- ZrSb in P6_3/mmc, hexagonal, Mössbauer signal from 121Sb nuclei: r2SCAN+rVV10 isomer shift against InSb (Sb) 1.63 mm/s, quadrupole coupling (Sb) -1.25 mm/s, field gradient Vzz (Sb) 2.84 ×10²¹ V/m², field gradient's asymmetry (Sb) 0.00
- double perovskite Sr2SmSbO6, Mössbauer signal from 121Sb nuclei: r²SCAN isomer shift against InSb (Sb) 8.25 mm/s, quadrupole coupling (Sb) -0.45 mm/s, field gradient Vzz (Sb) 1.03 ×10²¹ V/m², field gradient's asymmetry (Sb) 0.97
- pyrargyrite Ag3SbS3 in R3c, 121Sb Mössbauer spectrum: r2SCAN+rVV10 isomer shift against InSb (Sb) -3.96 mm/s, quadrupole coupling (Sb) 9.88 mm/s, field gradient Vzz (Sb) -22.5 ×10²¹ V/m², field gradient's asymmetry (Sb) 0.00
- Sn3Sb in P4/mmm, tetragonal, Mössbauer signal from 121Sb nuclei: r2SCAN+rVV10 isomer shift against InSb (Sb) -1.54 mm/s, quadrupole coupling (Sb) -0.41 mm/s
- Ba3Pd4Bi2Sb2 in P-3m1, trigonal, Mössbauer signal from 121Sb nuclei: r2SCAN+rVV10 isomer shift against InSb (Sb) 1.40 mm/s, quadrupole coupling (Sb) 6.59 mm/s, field gradient Vzz (Sb) -15.0 ×10²¹ V/m², field gradient's asymmetry (Sb) 0.00
- Sr6BiSb2As in P21/c, 121Sb Mössbauer spectrum: r2SCAN+rVV10 isomer shift against InSb (Sb) 1.08 mm/s, quadrupole coupling (Sb) 2.69 mm/s, field gradient Vzz (Sb) -6.14 ×10²¹ V/m², field gradient's asymmetry (Sb) 0.56
- FeSb2F8 in P-1, triclinic, Mössbauer signal from 121Sb nuclei: r2SCAN+rVV10 isomer shift against InSb (Sb) -7.43 mm/s, quadrupole coupling (Sb) 13.71 mm/s, field gradient Vzz (Sb) -31.3 ×10²¹ V/m², field gradient's asymmetry (Sb) 0.11
- RbMnSbCl6 in P312, trigonal, Mössbauer signal from 121Sb nuclei: r2SCAN+rVV10 isomer shift against InSb (Sb) -10.84 mm/s, quadrupole coupling (Sb) -0.11 mm/s, field gradient Vzz (Sb) 0.26 ×10²¹ V/m², field gradient's asymmetry (Sb) 0.06